| Formula | Symmetry | System | Functional | Remark | Equilibrium activation energy Q for diffusion via Ru vacancies in the Ru-rich limit, measured from its lowest-energy site [eV] | Equilibrium activation energy Q for diffusion via Si vacancies in the Ru-rich limit, measured from its lowest-energy site [eV] | Equilibrium activation energy Q for diffusion via Ru vacancies in the Si-rich limit, measured from its lowest-energy site [eV] | Equilibrium activation energy Q for diffusion via Si vacancies in the Si-rich limit, measured from its lowest-energy site [eV] |
|---|---|---|---|---|---|---|---|---|
| RuSi | Pm-3m | dissolved W, rich limits set by the pure elements or spontaneous vacancies, ignoring other compounds | RPBE on r2SCAN geometries | the same calculation in r2SCAN missed its lab check; may not be converged with the cell's size; this route is in doubt | 4.58 | 4.56 | 4.11 | 5.97 |